| Crystal | Symmetry | System | Functional | Result |
|---|---|---|---|---|
| Co4AlSi3 | R3 | (01-12) surface | r²SCAN | E<sub>surf</sub> 2.23 J/m^2 |
| Ag2CdGeS4 | Pna21 | B on Ge's site | the study of a defect (r2SCAN, against HSE06's band edges) | E<sub>form</sub> (mid-gap Fermi level, growth conditions favoring the defect) 0.61 eV |
| Fe3Sn | Pm-3m | - | r²SCAN | E<sub>form</sub> 0.09 eV atom⁻¹ |
| ZnPtY (100) | Pnma, orthorhombic | - | r²SCAN | electron work function 2.92 eV |